| formula | case | method | minimum computed energy of the pair at 3.34 Å relative to the pair at its shortest separation (total charge -2) [eV] | minimum computed energy of the pair at 3.69 Å relative to the pair at its shortest separation (total charge -2) [eV] | minimum computed energy of the pair at 3.76 Å relative to the pair at its shortest separation (total charge -2) [eV] | minimum computed energy of the pair at 4.0 Å relative to the pair at its shortest separation (total charge -2) [eV] |
|---|---|---|---|---|---|---|
| sinoite (Si2N2O) | substitutional aluminum impurity at the silicon site neighboring nitrogen on the oxygen site (Al_Si–N_O) | r2SCAN | -1.00 | -1.05 | -1.06 | -1.07 |